triclinic CoC4H2O4·3H2O (space group P-1)
functional: r2SCAN+rVV10
remark: the magnetic order is undecided
largest local moment: 2.60 μB
net magnetization: 0.19 T
energy advantage of parallel spin alignment over the best alternative arrangement: 0.0 meV per magnetic atom

rhombohedral Be15Ni2Zr2 (space group R-3m)
functional: the RPA on the volume (on r2SCAN's orbitals)
equilibrium volume V0 within the random phase approximation (RPA): 9.62 Å³ per atom